[r2SCAN meta-GGA] orthorhombic IrMg₃Pd₂ [Cmmm, #65]: spectral reflectance R(λ) at 450 nm = 56 %, spectral reflectance R(λ) at 550 nm = 61 %, spectral reflectance R(λ) at 633 nm = 64 %, spectral reflectance R(λ) at 650 nm = 64 %
[r²SCAN+rVV10] tetragonal AsCaCl₃Eu₂ [P4/mmm, #123]: spectral reflectance R(λ) at 450 nm = 16 %, spectral reflectance R(λ) at 550 nm = 18 %, spectral reflectance R(λ) at 633 nm = 17 %, spectral reflectance R(λ) at 650 nm = 17 %
[r²SCAN+rVV10] AgBi2Se4 [C2/m]: spectral reflectance R(λ) at 450 nm = 45 %, spectral reflectance R(λ) at 550 nm = 39 %, spectral reflectance R(λ) at 633 nm = 35 %, spectral reflectance R(λ) at 650 nm = 34 %
[r2SCAN meta-GGA] cubic FeMnZr₂ [Fm-3m, #225]: spectral reflectance R(λ) at 450 nm = 47 %, spectral reflectance R(λ) at 550 nm = 45 %, spectral reflectance R(λ) at 633 nm = 45 %, spectral reflectance R(λ) at 650 nm = 46 %